Simulation summary

LaCuAl₃ [I4mm], with the lattice vectors of LaAuAl₃
functional: DFT-r2SCAN
e-ph resistivity at 300 K (I ∥ ab): 15.47 μΩ cm
c-axis ρe-ph at 300 K: 23.25 μΩ cm
λep: 0.283
electronic MFP λe (T = 300 K): 13.04 nm

ZrPt2Cu [I4/mmm]
functional: DFT-r2SCAN
e-ph resistivity at 300 K (I ∥ ab): 14.53 μΩ cm
c-axis ρe-ph at 300 K: 7.274 μΩ cm
λep: 0.204
electronic MFP λe (T = 300 K): 13.11 nm